## SmDyAl2O6 in Pmn2_1, H_i
DFT (r2SCAN) results
remark: 4f moments left out
binding energy of a single interstitial H atom: -3.49 eV
excess volume of the cell with one added H atom over the pristine cell: 4.0 Å³
net cell magnetic moment change ΔM for one added H atom: 1 Bohr magnetons

## Zn3Be4O7 in P6_3
DFT (r2SCAN) results
theoretical density: 4.69 g/cm³
formation energy with respect to competing phases: 61 meV per atom
E_coh per atom: 5.16 eV per atom